Calculated properties

Formula & Space group & Case & Method & Remark & Result \\
\hline
periclase (MgO) & - & Ga-on-Mg substitution next to a F-on-O substitution, charge +1, spin 1/2, about C4v symmetry, nucleus: Mg with 6 O at 2.07 to 2.11 Å, 4.24 Å from the atom with the most spin, mean of 4 alike & r2SCAN on HSE06 geometries & this charge is never the stable one & magnesium-25 quadrupole coupling constant eQV_zz/h -0.73 MHz; Voronoi spin population of the atom 0.008 electrons \\
monoclinic HfO2 & P21/c & Mg on Hf's site next to Sc on Hf's site, charge 0, spin 1/2, about C1 symmetry, nucleus: Mg with 7 O at 2.00 to 2.44 Å, part of the defect, 2.44 Å from the atom with the most spin & r2SCAN on HSE06 geometries & the sign means little, as η is near 1 & magnesium-25 quadrupole coupling constant eQV_zz/h 3.52 MHz \\
4H-CSi & - & Mg-on-Si substitution next to a B-on-C substitution, 4H polytype, charge 0, spin 1/2, on the hexagonal site of Si and the quasi-cubic site of C, about C1 symmetry, nucleus: Mg with 3 C at 2.05 to 2.15 Å and 1 B at 2.29 Å, part of the defect, 2.15 Å from the atom with the most spin & PBEsol on HSE06 geometries & this charge is never the stable one & magnesium-25 quadrupole coupling constant eQV_zz/h -17.9 MHz; Voronoi spin population of the atom 0.031 electrons \\